First-principles data

Calculations on tetragonal Ti5Si4(001)/cubic AgSbF6(100) with r2SCAN+rVV10 with HSE06 band edges (remark: this method failed a lab check: a barrier's change between two metals on one substrate) yield a Schottky barrier Φn of 0.04 eV and a Schottky barrier Φp of 3.30 eV.

With r2SCAN+rVV10, we obtain for 1L-ZrS3 contacted by CuZn(110) a work of adhesion W_adh for rigid separation of 0.612 J/m2, an equilibrium interlayer distance deq of 2.634 angstrom, a work function Φ of the contact of 4.803 eV and a vacuum level shift on adding the 2D layer of -0.133 eV.

Calculations on MgCu2-type ZrW2(110)/cubic TbNiSb(110) with r2SCAN+rVV10 with HSE06 band edges (remark: this method failed a lab check: a barrier's change between two metals on one substrate; 4f levels left out) yield a Schottky barrier Φn of 0.17 eV and a Schottky barrier Φp of 0.28 eV.

Calculations on the rhombohedral double perovskite Ba2BiSbO6(10-11)/orthorhombic MgB7(001) interface with r2SCAN+rVV10 yield a work of separation (WoS) of 2.31 J/m2, a closest atomic contact across the interface of 1.41 angstrom and an interface dipole (ID) of -2.68 eV.